SnZnS2 (No. 123) / MACE-MPA-0 (machine-learned potential) / ΔEf: -0.34 eV/atom
TiGeSi (No. 26) / DFT-PBE (remark: doubtful: it includes the strain energy of another functional's geometry) / ΔEf: -0.40 eV/atom
ZrSSe, two-dimensional (2D) nanosheet / DFT-PBE / ΔEf: -1.48 eV/atom
Ga5AlP5Sb (No. 156) / DFT-PBEsol / ΔEf: -0.33 eV/atom
GeSb2Te4 (I-4m2) / DFT (LDA) / ΔEf: 0.03 eV/atom; vs measured: GeSb2Te4 (phase not stated): formation enthalpy -92 kJ/mol
ordered Hf0.5Ti0.5Si2 (No. 38) / PET-OMAD-S (machine-learned potential) / ΔEf: -0.66 eV/atom
ordered CdS0.75Se0.25 (No. 6) / rVV10 (remark: doubtful: it includes the strain energy of another functional's geometry) / ΔEf: -0.68 eV/atom
NaLiTaNbO6 (No. 146) / MACE-MPA-0+D3(BJ) (machine-learned potential) / ΔEf: -2.75 eV/atom
Cd2Hg2ZnS5 (No. 44) / DFT (LDA) / ΔEf: -0.59 eV/atom
ordered GeS0.75Se0.25 (No. 44) / rev-vdW-DF2 / ΔEf: -0.32 eV/atom
PtCuAl5 (No. 8) / LAK (remark: doubtful: it includes the strain energy of another functional's geometry) / ΔEf: -0.32 eV/atom
NiAs-type MoN (No. 194) / DFT-PBE (remark: doubtful: it includes the strain energy of another functional's geometry) / ΔEf: -0.13 eV/atom; vs measured: MoN (phase not stated): formation enthalpy -17 kcal/mol
TiPO4 (Cmcm) / DFT-PBE / ΔEf: -2.45 eV/atom
GaB2Sb2P (No. 38) / SevenNet-0 (machine-learned potential) (remark: doubtful: it includes the strain energy of another functional's geometry) / ΔEf: 0.58 eV/atom
Pb2HfSnO6 (P4mm) / DFT (r2SCAN) / ΔEf: -2.23 eV/atom
ordered Mg0.5Zn0.5Se (No. 26) / DFT (r2SCAN) / ΔEf: -1.15 eV/atom